| Crystal | Symmetry | System | Functional | Remark | Result | measured |
|---|---|---|---|---|---|---|
| orthorhombic In$_3$Sc$_2$YN$_6$ | No. 25 | neutral yttrium on the indium site (site 1 of 3), supercell of 24 atoms | HSE | - | computed widest band gap in the vicinity of the Fermi level 2.350 eV; computed occupied-unoccupied gap 2.350 eV | - |
| L12 Fe$_3$Ge | - | (311) face, film 4.3 angstroms in thickness | PBEsol+DMFT | doubtful: the cells may differ in a second way, such as a distortion that only some of them made, so their differences needn't come from the stated change | maximum dynamically screened moment of a d shell in the paramagnetic state 2.193 μB; largest instantaneous d-electron local moment 2.531 μB | - |
| hexagonal Zn$_6$Cu$_6$Mg | No. 191 | (10$\bar{1}$1) face, film 7.6 angstroms in thickness | GGA-PBEsol | - | computed band gap 0.0 eV | - |
| Si13C | Imm2 | neutral Si vacancy (site 1 of 7), 28-atom cell, C-rich | OFR2 | doubtful: it includes the strain energy of another functional's geometry | ΔE$_f$ 2.5 eV | - |
| Nb4InB2P | P-6m2 | - | PET-OMAD-S (machine-learned potential) | - | stiffness matrix element C44 120.6 GPa; ν$_H$ 0.248; polycrystalline longitudinal sound velocity 6.189 km/s; aggregate shear-wave velocity V$_S$ 3.582 km/s; Debye temperature from elastic wave velocities 479.0 K | - |
| monoclinic In$_7$Au$_2$Sr$_3$ | No. 12 | (100) face, film 10.0 angstroms in thickness | r²SCAN | - | work function φ 3.4 eV | - |
| tetragonal Sn$_2$CdTe$_3$ | No. 139 | (100) face, film 6.6 angstroms in thickness | WC | - | mean density of states in a window of roughly ±0.2 eV centred on E$_F$ 0.405 states/eV per atom | - |
| cubic magnesium orthosilicate (Mg$_2$SiO$_4$) | No. 227 | zinc on the magnesium site, substituted fraction x = 1/16 | r²SCAN | - | a-axis lattice constant 8.067 Å; ⟨d$_{NN}$⟩ (dopant site, 6-fold coordination) 2.090 Å; relative change in mean atomic volume 0.199 % | - |
| triclinic Zn$_5$SSe$_3$Te | No. 1 | - | HSE | - | computed widest band gap in the vicinity of the Fermi level 2.027 eV; computed occupied-unoccupied gap 2.027 eV | - |
| orthorhombic ZnBeSi$_2$P$_4$ | No. 40 | - | PET-OMat-S (machine-learned potential) | - | volume per atom 18 Å³ per atom | - |
| tetragonal Bi$_4$Y$_5$S | No. 87 | (001) face, film 6.1 angstroms in thickness | GGA-PBEsol | - | computed band gap 0.0 eV | - |
| orthorhombic GaRhY | No. 62 | (010) face, film 8.5 angstroms in thickness | HSE | - | mean density of states in a window of roughly ±0.2 eV centred on E$_F$ 0.549 states/eV per atom | - |
| rhombohedral Co$_2$MnFe$_6$ | No. 148 | - | PET-OMat-S (machine-learned potential) | - | formation energy per atom 0.0 eV atom⁻¹ | - |
| fluorite-type MgF2 | Fm-3m | - | GGA-PBEsol | - | computed band gap 6.2 eV | MgF2 (P42/mnm): band gap 12.0 eV |
| Ni3Si | I4/mmm | (100) surface, 5.2 Å film | GGA-PBEsol | - | computed band gap 0.0 eV | bulk Ni3Si (Pm-3m): band gap 0 eV (metallic, no gap) |
| tetragonal Ir$_5$MoTi$_4$ | No. 123 | (101) face, film 8.5 angstroms in thickness | DFT-LDA | - | work function φ 3.6 eV | - |
| orthorhombic Al$_3$NbTi$_2$ | No. 65 | neutral titanium vacancy, 36-atom supercell, referenced to the pure elements | r²SCAN | - | ΔE$_f$ 2.4 eV | - |
| CsYSnCl6 | P312 | (11-20) surface, 7.2 Å film | HSE | - | computed band gap 5.0 eV | - |
| B1 indium nitride | - | magnesium on the indium site, 25% Mg substitution | r²SCAN | - | computed widest band gap in the vicinity of the Fermi level 0.764 eV; computed occupied-unoccupied gap 0.000 eV | undoped InN (P63mc): band gap 0.7 eV (approximate) |
| cubic Rh$_3$V | No. 221 | titanium on the vanadium site, 25% Ti substitution | optB88-vdW | - | mean density of states in a window of roughly ±0.4 eV centred on E$_F$ 0.745 states/eV per atom | - |
| In7GaSe8 | - | neutral Se-on-In antisite (site 1 of 3) in a sheet, 32-atom cell | HSE | doubtful | computed widest band gap in the vicinity of the Fermi level 1.215 eV | - |
| Fe3Co4Ge2 | P-3m1 | (0001) surface, 7.4 Å film | GGA-PBEsol | - | work function φ 4.2 eV | - |
| tetragonal NiIrBaAs$_2$ | No. 119 | neutral interstitial nickel, 25-atom supercell, referenced to the pure elements | vdW-DF-C09 | doubtful: it includes the strain energy of another functional's geometry | ΔE$_f$ 1.0 eV | - |
| Ti7As2S2 | Imm2 | Se substituting for S, 1 in 6 | r²SCAN | - | a-axis lattice constant 3.378 Å; unit cell dimension b 12.98 Å; c 7.760 Å; ⟨d$_{NN}$⟩ (dopant site, 8-fold coordination) 2.595 Å; relative change in mean atomic volume 1.001 % | - |